{"formula": "Si-H cleavage, Si(GeH3)3-H cluster for SiGe, water assisted by H3PO4, aqueous", "case": "extra explicit H2O: 3, etchant: 1 mol/L, pathway: direct, no adduct", "xc": "PBE0-D3(BJ)/SMD//B3LYP-D4", "remark": "this method missed its lab check", "Gibbs free energy of the reactant complex relative to the separated reactants at 25 °C [kJ mol⁻¹]": 28.8, "transition-state Gibbs energy with respect to the separated reactants at 25 °C (Si-O bond forming, Si-H bond breaking, 4 hydrogen transfers) [kJ mol⁻¹]": 140.0, "ΔGPC relative to isolated reactants (T = 25 °C) [kJ mol⁻¹]": -4.6}
{"formula": "aqueous GaCl2(H2O)-OGa(OH)2(H2O) + F⁻ reaction (Ga–O cleavage, Ga2O3 cluster model)", "case": "with 3 extra explicit water molecules and 1 M etchant, route where the new group first attaches to the metal", "xc": "ωB97M-V/SMD//B3LYP-D4", "remark": "this method missed its lab check; includes the metal's uptake of water; the metal may hold too few waters; forms with a further bridge, which can be much lower, were left out", "Gibbs free energy of the reactant complex relative to the separated reactants at 25 °C [kJ mol⁻¹]": 0.2, "Gibbs free energy of the first transition state (Ga-F bond formation) relative to the separated reactants at 25 °C [kJ mol⁻¹]": 15.4, "free energy at 25 °C of the intermediate with the bond unbroken and a new non-aqua ligand on the metal centre, relative to the isolated reactants [kJ mol⁻¹]": -18.4, "G(TS2) − G(separated reactants) for the Ga–O bond-breaking step at 25 °C [kJ mol⁻¹]": 7.0, "ΔGPC relative to isolated reactants (T = 25 °C) [kJ mol⁻¹]": -7.4}
{"formula": "aqueous oxidation of the Si-Si bond of Si(OH)3-SiH2PH2 (a cluster model of phosphorus-doped silicon) by HO2⁻", "case": "reactants plus 3 explicit H2O, etchant conc. 1 M, multistep oxidative route", "xc": "LC-ωPBE-D3(BJ)/SMD//B3LYP-D4", "remark": "this method missed its lab check", "Gibbs free energy of the reactant complex relative to the separated reactants at 25 °C [kJ mol⁻¹]": -16.1, "Gibbs free energy of the first transition state (Si-O bond formation) relative to the separated reactants at 25 °C [kJ mol⁻¹]": 24.9, "Gibbs free energy of the intermediate (adduct) relative to the separated reactants at 25 °C [kJ mol⁻¹]": 9.0, "ΔG(TS2) vs. separated reactants (Si–O formation, Si–Si and O–O scission, H transfer, 25 °C) [kJ mol⁻¹]": 53.3, "ΔGPC relative to isolated reactants (T = 25 °C) [kJ mol⁻¹]": -549.2}
{"formula": "Si–O bond-breaking step in the wet etching of SiO2 (modeled by the SiF3-OSi(OH)3 cluster) by CH3COOH(aq)", "case": "plus 3 explicit H2O, etchant conc. 1 M, proceeding associatively", "xc": "ωB97M-V/C-PCM//B3LYP-D4", "remark": "this method missed its lab check", "Gibbs free energy of the reactant complex relative to the separated reactants at 25 °C [kJ mol⁻¹]": 14.4, "Gibbs free energy of the first transition state (Si-O bond formation) relative to the separated reactants at 25 °C [kJ mol⁻¹]": 25.7, "ΔG for forming the first intermediate, an adduct, from the separate reactants at 25 °C [kJ mol⁻¹]": 24.4, "ΔG of TS2 vs. separated reactants (Si–O formation, 25 °C) [kJ mol⁻¹]": 52.9, "G_rel of intermediate 2 (adduct, 25 °C, reference: reactants at infinite separation) [kJ mol⁻¹]": 29.0, "G(TS3, Si-O breaking + H transfer) − G(separated reactants) at 25 °C [kJ mol⁻¹]": 61.9}
{"formula": "bond-breaking attack by aqueous HF, with H3PO4 present, on the Si–O bond of the low-k SiOCH model cluster Si(OSiH3)(CH3)2–OSiH3", "case": "microsolvated by 3 additional H2O, c(preassociated etchant) = 1 mol/L, associative path", "xc": "ωB97M-V/C-PCM//B3LYP-D4", "remark": "this method missed its lab check", "Gibbs free energy of the reactant complex relative to the separated reactants at 25 °C [kJ mol⁻¹]": 37.7, "ΔG‡(TS1) vs. separated reactants (Si–F formation + H transfer, 25 °C) [kJ mol⁻¹]": 93.8, "Gibbs free energy of the intermediate (adduct) relative to the separated reactants at 25 °C [kJ mol⁻¹]": 92.4, "ΔGPC relative to isolated reactants (T = 25 °C) [kJ mol⁻¹]": 19.6}
{"formula": "aqueous Ge–N bond cleavage by H2O2 (O–O bond intact) in the GeF3-NH2 cluster model of an oxidized germanium nitride surface", "case": "plus 3 explicit H2O, etchant conc. 1 M, proceeding associatively", "xc": "ωB97M-V/C-PCM//B3LYP-D4", "remark": "this method missed its lab check", "Gibbs free energy of the reactant complex relative to the separated reactants at 25 °C [kJ mol⁻¹]": 38.3, "ΔG for forming the first intermediate, an adduct, from the separate reactants at 25 °C [kJ mol⁻¹]": 1.9, "free energy of the hydrogen-transfer transition state TS2 with respect to the isolated reactants at 25 °C [kJ mol⁻¹]": 6.2, "G_rel of intermediate 2 (adduct, 25 °C, reference: reactants at infinite separation) [kJ mol⁻¹]": 1.8, "Gibbs free energy change for forming the third intermediate (adduct) from the isolated reactants at 25 °C [kJ mol⁻¹]": -40.2, "Gibbs energy change from the isolated reactants to the fourth transition state (germanium–oxygen bond formation) at 25 °C [kJ mol⁻¹]": -34.0}
{"formula": "W–N bond breaking by acid (H3O⁺) hydrolysis at an oxidized tungsten nitride surface in water (cluster model: WO2(OH)-NHWO2OH)", "case": "reactants plus 3 explicit H2O, etchant conc. 1 M, hydrolysis route", "xc": "ωB97M-V/SMD//B3LYP-D4", "remark": "this method missed its lab check; includes the metal's uptake of water; the metal may hold too few waters; forms with a further bridge, which can be much lower, were left out", "Gibbs free energy of the reactant complex relative to the separated reactants at 25 °C [kJ mol⁻¹]": -48.7, "G(TS) − ΣG(isolated reactants) for W–N bond cleavage at 25 °C [kJ mol⁻¹]": -5.6, "ΔGPC relative to isolated reactants (T = 25 °C) [kJ mol⁻¹]": -91.7}
{"formula": "solution-phase oxidation by HO2⁻ of the Si–Si linkage in Si(SiH3)(OH)2–SiH3 (a cluster mimicking silicon, with water as solvent)", "case": "reactants plus 2 explicit H2O, etchant conc. 1 M, multistep oxidative route", "xc": "ωB97M-V/C-PCM//B3LYP-D4", "remark": "this method missed its lab check", "Gibbs free energy of the reactant complex relative to the separated reactants at 25 °C [kJ mol⁻¹]": -14.2, "Gibbs free energy of the first transition state (Si-O bond formation) relative to the separated reactants at 25 °C [kJ mol⁻¹]": 8.7, "Gibbs free energy of the intermediate (adduct) relative to the separated reactants at 25 °C [kJ mol⁻¹]": -11.1, "ΔG(TS2) vs. separated reactants (Si–O formation, Si–Si and O–O scission, H transfer, 25 °C) [kJ mol⁻¹]": -1.1, "ΔGPC relative to isolated reactants (T = 25 °C) [kJ mol⁻¹]": -564.0}